a free-standing (100) film of 6 cation layers cut from monoclinic (P21/c) Hf0.5Zr0.5O2, Hf and Zr in alternate planes, with 2 × (O replaced by NH) on each face per 27 Å² cell by one-shot HSE06 on r2SCAN+rVV10 orbitals and geometries (remark: not checked against measurements; sensitive to the arrangement of H; the k-mesh can miss a band edge) -> two-surface average ionization energy (IE) 6.41 eV, electron affinity averaged over both surfaces 1.47 eV, calculated band gap (counting any surface states) 4.94 eV
free-standing HfO<sub>2</sub> slab (parent phase: monoclinic P21/c, orientation: (111), cation layers: 5), each surface carrying 6 added H<sub>2</sub>O per 49 Å² by r2SCAN+rVV10 (remark: the same calculation in HSE06 missed its lab check; some molecules are loosely bound and turn easily; sensitive to the arrangement of H; the k-mesh can miss a band edge) -> mean bulk-based ionization potential (IP) of the top and bottom surfaces 6.01 eV
a free-standing (101) film of 3 cation layers cut from tetragonal (P42/nmc) ZrO2, indexed on a 3.6 × 3.6 × 5.2 Å cell, with 4 × (O replaced by 2 F) on each face per 45 Å² cell by r2SCAN+rVV10 (remark: not checked against measurements; it may have no barrier to the lower form; only metastable; the k-mesh can miss a band edge) -> two-surface average ionization energy (IE) 10.29 eV, electron affinity averaged over both surfaces 5.40 eV, calculated band gap (counting any surface states) 4.89 eV